Calculated properties

CsHg2InSe4 (I222), (100) facet, d_slab = 13.7 Å by HSE06 → surface energy per unit area 0.3 J m-2
ZrTiN (Pmmn), (010) surface, 10.3 Å film by LDA (remark: doubtful: it includes the strain energy of another functional's geometry) → surface energy per unit area 2.1 J m-2
Y2ZrN3 (P-3m1), (10-10) facet, d_slab = 8.7 Å by PBEsol → surface energy per unit area 2.5 J m-2
Hf3TaMn4 (P4/mmm), (110) facet, d_slab = 10.9 Å by PBEsol → surface energy per unit area 2.5 J m-2
InBiS2 (P21/m), (010) facet, d_slab = 11.1 Å by LDA (remark: doubtful: it includes the strain energy of another functional's geometry) → surface energy per unit area 0.5 J m-2
ZrNiCuSi2 (I-4m2), (100) facet, d_slab = 3.7 Å by LDA (remark: doubtful: it includes the strain energy of another functional's geometry) → surface energy per unit area 2.3 J m-2
LaNi2Ga (P63/mmc), (10-10) surface, 14.4 Å film by mBEEF (remark: doubtful: it includes the strain energy of another functional's geometry) → surface energy per unit area 1.5 J m-2
Cs2AuMnBr6 (I4/mmm), (100) surface, 7.7 Å film by HSE06 → surface energy per unit area 0.1 J m-2
HfTiAsP (P-3m1), (11-20) surface, 9.0 Å film by HSE06 (remark: doubtful: it includes the strain energy of another functional's geometry) → surface energy per unit area 1.8 J m-2
Y2PtTe (R-3m), (11-20) facet, d_slab = 6.1 Å by PBEsol → surface energy per unit area 1.1 J m-2
Ga2SeTe2 (Cc), (010) facet, d_slab = 14.0 Å by LDA (remark: doubtful: it includes the strain energy of another functional's geometry) → surface energy per unit area 0.5 J m-2
VFePtPd (I-4m2), (100) surface, 5.6 Å film by PBEsol (remark: doubtful) → surface energy per unit area 2.6 J m-2
Ga3PAs2 (Cmc21), (110) facet, d_slab = 11.6 Å by r²SCAN+SOC (remark: doubtful: it includes the strain energy of another functional's geometry) → surface energy per unit area 0.7 J m-2
Ba2NH (P-3m1), (11-20) facet, d_slab = 7.7 Å by PET-OMAD-S (machine-learned potential) → surface energy per unit area 0.3 J m-2
SrAuGa2Sn (Imm2), (100) facet, d_slab = 4.4 Å by r²SCAN → surface energy per unit area 0.7 J m-2
HgZn3Te4 (Cm), (010) facet, d_slab = 8.7 Å by BEEF-vdW (remark: doubtful: it includes the strain energy of another functional's geometry) → surface energy per unit area 0.2 J m-2